* ZrAl3-type MgPd3, neutral V_Pd (site 2 of 3), 32-atom supercell, Pd-rich conditions: MACE-MPA-0 (machine-learned potential) ΔEf 1.27 eV
* HfZrO4 (No. 115), neutral Zr_Hf, 24-atom host supercell: HSE calculated max. energy gap near EF 5.893 eV, calculated E_gap (HOMO-LUMO) 5.893 eV